Crystal & Space group & System & Functional & Remark & Result \\
\hline
CO-for-S substitution in a free-standing octahedral (1T) SnS$_{2}$ monolayer & - & - & rev-vdW-DF2 & such values missed their lab check & (+/0) defect level above the top of the valence band 0.63 eV; donor ionization energy (+/0) 0.85 eV; vacuum-aligned ε(+1/0) -6.31 eV; acceptor ionization energy (0/-) 1.76 eV; (0/-) defect level below the bottom of the conduction band -0.27 eV; vacuum-aligned ε(0/-1) -5.19 eV \\
HfSiO4 & I41/amd & interstitial As & r2SCAN with HSE06 band edges & a lower state may be missing; an unsure finite-size correction; the host's gap may be too narrow & (5+/3+) defect level above the top of the valence band 1.76 eV; (5+/3+) defect level below the bottom of the conduction band 5.49 eV; (3+/+) defect level above the top of the valence band 3.55 eV; (3+/+) defect level below the bottom of the conduction band 3.69 eV \\
cubic InP & F$\bar{4}$3m & Bi$_{In}$, spin magnetic moments of 0 and 1 μB in charge states +2 and +1, respectively & HISS & this method missed its lab check & (2+/+) defect level above the top of the valence band 0.46 eV; (2+/+) defect level below the bottom of the conduction band 1.27 eV \\
zinc-blende GaP & - & Sb$_{Ga}$, minimum-energy configuration at every charge state & DFT (r2SCAN) & not checked against measurements & (+/0) defect level above the top of the valence band 1.12 eV; dε(+1/0)/dP, referenced to the VBM 13 meV/GPa; pressure coefficient of the (+1/0) transition level relative to the conduction band, as depth below the CBM -32 meV/GPa \\
orthorhombic Si$_{2}$CN$_{4}$ & Aea2 & Ag$_{Si}$ & hybrid DFT (HSE06) & less sure for a partly filled d or f shell; the host's gap may be too narrow & (2-/3-) defect level above the top of the valence band 3.59 eV; (2-/3-) defect level below the bottom of the conduction band 2.19 eV \\
cubic ordered Mg$_{0.125}$Zn$_{0.875}$Se & F$\bar{4}$3m & P$_{Mg}$, ordered alloy & DD-RSH-CAM & a charge may not be stable & (3+/2+) defect level above the top of the valence band 0.84 eV; (3+/2+) defect level below the bottom of the conduction band 2.36 eV; (2+/+) defect level above the top of the valence band 0.91 eV; (2+/+) defect level below the bottom of the conduction band 2.29 eV \\
rutile TiO$_{2}$ & P4$_{2}$/mnm & Zn$_{Ti}$ & DD-RSH-CAM & - & (2+/0) defect level above the top of the valence band 1.01 eV; (2+/0) defect level below the bottom of the conduction band 3.11 eV; (0/2-) defect level above the top of the valence band 1.02 eV; (0/2-) defect level below the bottom of the conduction band 3.10 eV \\
alpha-GaN & - & As$_{N}$-v$_{N}$, spin magnetic moments of 1 and 0 μB in charge states 0 and -1, respectively & hybrid DFT (HSE06) & - & acceptor ionization energy (0/-) 2.79 eV; (0/-) defect level below the bottom of the conduction band 0.43 eV \\